Calculated properties

* CaAlSiN3 (P21): PBEsol conduction-band effective mass 1.05 m_e
* delafossite YCuO2 (R-3m), Rh substituting for Cu, 14.3% Rh: GAM calculated energy gap between occupied and unoccupied states 0.347 eV
* TaWMoSi6 (I4mm), (110) surface, 9.1 Å film: r²SCAN+SOC (remark: doubtful: it includes the strain energy of another functional's geometry) surface energy σ 2.30 J/m²
* TiS2 (I41/amd), Ru substituting for Ti, 1 in 8: PBEsol+DMFT largest paramagnetic-state d-shell local moment at long times 0.391 μ_B, max. d-shell μ_inst 1.442 μ_B